DFT results

SrCaMnF₆ in P312 / r2SCAN+U / μ_0M_s 0.42 T
Sr3Cu2P4 in C2/m / r²SCAN / mean interband ε″ (800–2500 nm) 17
CuScSnTe₃ in Pnma / r2SCAN+rVV10 / distance to the convex hull 43 meV atom⁻¹ / cohesive energy 3.89 eV/atom / density 6.39 g/cm³ / ΔEf with SOC -0.659 eV/atom
Rb₃La₂ScTe₆ in C2/m / r2SCAN+rVV10 / Rb 4p PDOS per atom integrated over occupied states 6.0 / DOS-weighted average of E − E_VBM over occupied Rb 4p states -11.00 eV / La 5d PDOS per atom integrated over occupied states 1.8 / La 4f PDOS per atom integrated over occupied states 0.2 / DOS-weighted average of E − E_VBM over occupied La 4f states -0.82 eV / Sc 3d PDOS per atom integrated over occupied states 1.6
CaRhGa₅ in P4/mmm / r²SCAN / mean atomic volume 18.2 Å³/atom
CaAg5In in I-4m2 / r²SCAN / Bader volume averaged over Ca sites 14.6 Å^3 / Bader volume averaged over Ag sites 21.4 Å^3 / Bader volume averaged over In sites 19.6 Å^3
Rb2CoO3 in Cmce / r2SCAN+U / nearest-neighbour Co–O distance 1.75 Å / nearest-neighbour Rb–O distance 2.86 Å
BaAgZnGe₂ in I-4m2 / r²SCAN / minimum Ge–Ge interatomic distance 2.57 Å / nearest-neighbour Ag–Ge distance 2.68 Å / nearest-neighbour Zn–Ge distance 2.68 Å / nearest-neighbour Ba–Ge distance 3.46 Å
TiVB₂ in Amm2 / r²SCAN / mean Bader charge on titanium atoms 1.41 e / mean Bader charge on vanadium atoms 0.96 e / mean Bader charge on boron atoms -1.18 e
La6Co3Ga in P21/m / r²SCAN / Bader volume averaged over La sites 27.4 Å^3 / Bader volume averaged over Co sites 25.4 Å^3 / Bader volume averaged over Ga sites 35.2 Å^3
KCoP3O9 in P-6c2 / r2SCAN+U / shear modulus 33.8 GPa / Young's modulus 87.0 GPa / negative ratio of transverse to axial strain 0.29 / density 2.96 g/cm³ / bulk modulus (K) 68.1 GPa / universal anisotropy index (5G_V/GR + KV/KR − 6) 0.08
Ba₃EuPa₂O₉ in C2 / r²SCAN / μ_0M_s 0.31 T